At the DFT (PBEsol) level, monoclinic CuPdAu$_{10}$ (space group C2/m) shows an E$_{form}$ of -0.03 eV/atom. At the DFT (PBEsol) level, a bismuth dopant on a sulfur site (BiS) (site 2 of 3) in hexagonal La$_3$CuGeS$_7$ (space group P6$_3$) (1 in 14) shows a substitution energy of 4.07 eV. According to DFT (PBEsol), the (110) surface of Rh2ZnGe (space group P4/mmm) (6.4 Å film) has a workfunction of 4.76 eV. According to rVV10, an atomically thin sheet of rhombohedral Zr$_3$VSe$_8$ (space group R$\bar{3}$m) (2 layers) has a N(E) within ~0.2 eV of E$_F$ of 0.455 states/eV per atom, a spin polarisation near the Fermi level of 84.35 % and a maximum local spin moment of 1.272 Bohr magnetons. According to vdW-DF2, a hcp Ni(10$\bar{1}$1) slab (space group P6$_3$/mmc) (9.4 Å film) has an E$_{surf}$ of 1.88 J/m2. As measured, Ni (Fm-3m) has a mean surface energy of 1.94 J/m² (at melting point, in vacuum, zero creep). According to PET-MAD-S 1.6 (machine-learned potential), tetragonal RhCu$_4$Al$_5$ (space group P4/m) has an average volume per atom of 13.0 A^3/atom. According to DFT (PBEsol), orthorhombic Sc$_2$Fe$_4$SiGeC$_2$ (space group Amm2) has a bulk modulus K of 196 GPa. According to HSE12s, rhombohedral Lu$_8$C$_3$N (space group R$\bar{3}$m) has a theoretical energy band gap of 0.00 eV.